DFT results

an adlayer of SiH3 on Mo(111), 1.2 nm² cell
functional: RPBE//rev-vdW-DF2
average formation energy per adsorbate with respect to SiH4 and H2 gases, 0.8 adsorbates/nm²: -2.06 eV
average formation energy per adsorbate with respect to SiH4 and H2 gases, 5.0 adsorbates/nm²: -2.32 eV
average formation energy per adsorbate with respect to SiH4 and H2 gases, 5.8 adsorbates/nm²: -2.34 eV

clean Si(001)-(2×1) surface, band of the antisymmetric deformation of SiH3 bonded to Si (2 modes per cell) at the reacting site after the step SiH4(g) → SiH3* + H* (at the two atoms of one dimer (bare Si and bare Si)), 2.4 nm² surface cell
functional: r2SCAN+rVV10
remark: the product may have lower forms
harmonic vibrational frequency (intensity-weighted average): 937 cm^-1
harmonic frequency with H replaced by D: 671 cm^-1